r2SCAN+rVV10 predicts that charge-compensated Al-doped tetragonal HfO2 (P42/nmc) with Al on 6.25% of cation sites and vacancies on 1.56% of O sites (stress-free, Hf30Al2O63 SQS supercell, one configuration) (remark: this method missed its lab check; the tetragonal cell is distorted, and is tetragonal only on average) has an εr^S (static, mean) of 28.7, a lowest principal clamped static permittivity ε^S of 20.9, an intermediate principal component of the static permittivity tensor (clamped) of 30.8 and a highest principal static k value at fixed strain of 34.3.